When monoclinic C<sub>17</sub>H<sub>15</sub>BrO [P2<sub>1</sub>] is calculated with r2SCAN+rVV10, the n(Br 4p) per atom summed over filled states is 5.0 and the mean energy of the filled bromine 4p states measured from the valence band edge is -2.61 eV.

We ran r2SCAN+rVV10 on Cs3AcSb2O6 [P-3m1] and found that its atomic volume is 23.6 Å³ per atom.

We ran r2SCAN shifted to the HSE06 gap on monoclinic Ag1 As1 Hg1 S3 [Cc] and found that its RI (long-wavelength limit) is 2.79, its ε<sub>inf</sub> is 7.76, its n(589 nm) is 3.12, its birefringence in the long-wavelength limit is 0.236, its optical anisotropy Δn (589 nm) is 0.336 and its direct-transition absorption onset at α = 1 × 10⁴ cm⁻¹ is 2.48 eV.

We ran r2SCAN+rVV10 on Ba3Pd2P2 [Immm] and found that its ρ × λ (worst axis) is 315 ×10⁻¹⁶ Ω m².

When CaLaPd2Zn2 [P-3m1] is calculated with r2SCAN meta-GGA, the C<sub>abs</sub>/V of a small sphere in water (400–700 nm) is 26 μm²/μm³ and the C<sub>abs</sub>/V of a small sphere in water (700–1350 nm) is 5.5 μm²/μm³.

When ScAuAs2 [P4/nmm] is calculated with r2SCAN meta-GGA, the average QTAIM charge of Sc is 1.64 e, the average QTAIM charge of Au is -0.26 e and the average QTAIM charge of As is -0.69 e.

When orthorhombic BaCuO<sub>2</sub> (barium cuprate) [Cmcm] is calculated with r2SCAN meta-GGA, the ⟨μ<sub>spin</sub>(Cu)⟩ including induced moments is 1 Bohr magnetons.

When monoclinic C<sub>21</sub>H<sub>15</sub>ClO [Cc] is calculated with r2SCAN+rVV10, the d<sub>NN</sub>(C–H) is 1.08 Å, the d<sub>NN</sub>(C–O) is 1.23 Å, the closest C–C contact distance is 1.35 Å and the d<sub>NN</sub>(C–Cl) is 1.74 Å.

When triclinic C<sub>12</sub>H<sub>14</sub>Cl<sub>6</sub>N<sub>2</sub>Pu [P-1] is calculated with r2SCAN+rVV10, the m(Pu) is 3.84 Bohr magnetons.

When AgHfVO5 [C2/c] is calculated with r2SCAN meta-GGA, the E(VB) − E(VB−1) is 0.00 eV.

We ran r2SCAN+rVV10 on triclinic C<sub>13</sub>H<sub>8</sub>BBr<sub>9</sub>N<sub>6</sub>Pd [P-1] and found that its average QTAIM atomic volume of Pd is 19.4 Å³, its average QTAIM atomic volume of B is 1.9 Å³, its average QTAIM atomic volume of C is 9.4 Å³, its average QTAIM atomic volume of N is 11.1 Å³, its average QTAIM atomic volume of H is 7.3 Å³ and its average QTAIM atomic volume of Br is 35.6 Å³.

When monoclinic Am1 B2 O6 Ra2 [C2/m] is calculated with r2SCAN meta-GGA, the density of electronic states at ε<sub>F</sub> is 0.060 per eV per atom.

We ran r2SCAN+U on cubic Cl6 Cu4 F1 Mn1 [F-43m] and found that its density of electronic states at ε<sub>F</sub> is 0.67 per eV per atom.

We ran HSE06 hybrid DFT on cubic Cu6 I1 Lu1 O8 [Fm-3m] and found that its calculated E<sub>g</sub> is 0.00 eV.

When tetragonal hafnium titanium nitride Hf<sub>4</sub>TiN<sub>4</sub> [I4/m] is calculated with r2SCAN meta-GGA, the n(Hf 5d) per atom summed over filled states is 2.5, the occupied Hf 5d band centre relative to E<sub>F</sub> is -3.92 eV, the n(Ti 3d) per atom summed over filled states is 2.7, the occupied Ti 3d band centre relative to E<sub>F</sub> is -2.10 eV, the n(N 2p) per atom summed over filled states is 4.1 and the occupied N 2p band centre relative to E<sub>F</sub> is -5.65 eV.

When MnNiRhSn [I-4m2] is calculated with r2SCAN meta-GGA, the ħω_p is 6.05 eV, the RMS Fermi velocity is 7.53 ×10⁵ m/s, the electrical resistivity times electron MFP is 10.4 ×10⁻¹⁶ Ω m², the minimum plasma frequency is 5.18 eV, the plasma frequency along the direction where it is highest is 7.48 eV and the resistivity–mean free path product along the best axis is 6.51 ×10⁻¹⁶ Ω m².